DFT results

We ran DFT (PBEsol) on tetragonal ReAuO4 in I4_1/a and found that its theoretical density is 9.124 g/cm^3, its nearest-neighbor distance averaged over all atoms is 1.866 Å, its lattice parameter along the a axis is 5.456 Å, its unit-cell edge length c is 10.94 Å and its mean Au–neighbor distance (8 nearest neighbors) is 2.531 Å.
When tetragonal Ti2Pb2CaSr3O12 in P-4 is calculated with DFT (PBEsol), the formation energy is -2.47 eV per atom.
When orthorhombic Zn2Mg2S3Te in Amm2 is calculated with DFT-LDA, the directionally averaged hole effective mass (harmonic mean) is 0.368 m0 and the mixing energy relative to Zn4S3Te and Mg4S3Te in the Amm2 structure is 18.19 meV atom⁻¹.
We ran r²SCAN0 on CsRbGa2S4 in C2 and found that its calculated Eg is 5.22 eV.
When the (100) surface of Y2AlSi2 in Immm (4.1 Å film) is calculated with DFT (PBEsol), the nearest-neighbor distance averaged over all atoms is 2.653 Å, the film thickness t from the outermost nuclear positions is 2.667 Å and the minimum interatomic distance is 2.442 Å.
We ran LAK on a Te-on-P substitution (Te_P) in tetragonal Ru2LaP2 in I4/mmm (1 in 10) and found that its DOS within ~0.4 eV of EF is 0.447 states/eV per atom.
We ran r2SCAN meta-GGA on a (001) film of WSi2 (about 12 Å thick) and found that its DOS within ~0.2 eV of EF is 0.348 states/eV per atom.
When the (11-20) facet of wurtzite copper monochloride (7.7 Å film) is calculated with HSE06 hybrid DFT, the IP is 6.30 eV.
We ran r2SCAN meta-GGA on the (100) facet of orthorhombic ZrHfC in Pmn2_1 (8.3 Å film) (remark: doubtful: it includes the strain energy of another functional's geometry) and found that its surface formation energy is 2.62 J m⁻².
When the (100) surface of D022 TiAl3 in I4/mmm (7.6 Å film) is calculated with DFT (PBE), the work function Φ is 4.35 eV.
We ran DFT (PBEsol) on the (110) facet of tetragonal Ru2VTa in P4/mmm (6.2 Å film) and found that its nearest-neighbor distance averaged over all atoms is 2.569 Å, its film thickness t from the outermost nuclear positions is 4.193 Å and its minimum interatomic distance is 2.501 Å.
We ran DFT (PBEsol) on V3Cr3Si2 in R32 and found that its volume per atom is 11.8 A^3/atom.
We ran DFT (PBEsol) on rhombohedral BiCsF4 in R-3m and found that its maximum phonon frequency at Γ (simulation cell) is 421.1 1/cm.
When the (0001) surface of MoSn2 in P6222 (7.4 Å film) is calculated with optB88-vdW (remark: doubtful: it includes the strain energy of another functional's geometry), the surface formation energy is 1.20 J m⁻².
We ran DFT (PBEsol) on the (001) facet of rock salt lanthanum monoarsenide (9.2 Å film) and found that its nearest-neighbor distance averaged over all atoms is 3.001 Å, its film thickness t from the outermost nuclear positions is 6.056 Å and its minimum interatomic distance is 2.974 Å.
We ran DFT (PBEsol) on the (10-10) facet of hcp aluminium in P6_3/mmc (4.9 Å film) and found that its surface formation energy is 0.90 J m⁻². Measurements on Al (Fm-3m) find a mean surface energy of 1.14 J/m² (in ultra high vacuum or helium).